Calculated properties

compound & space group & system & theory & remark & result \\
\hline
Pb3Ca5 & P6_3/mcm, hexagonal & Ga at the Pb position (Ga_Pb), 1 in every 12 substituted & HSE06 & - & D(E) averaged from about 0.4 eV below to about 0.4 eV above E_F 0.427 states/eV per atom \\
Mn3Si & Fm-3m & Ge substituting for Si, 1 in 8 & r2SCAN & doubtful: the cells may be in different spin or electronic states, so their differences needn't come from the stated change & D(E) averaged from about 0.4 eV below to about 0.4 eV above E_F 0.553 states/eV per atom; degree of spin polarisation around E_F 97.88 %; net spin magnetization integrated over the cell 8 Bohr magnetons; maximum atom-resolved spin moment 3.212 Bohr magnetons \\